Simulation summary

Crystal & Symmetry & Functional & Cell volume per atom [Å³/atom] \\
\hline
AsNa4S8Sc3 & R-3m & r2SCAN meta-GGA & 20.1 \\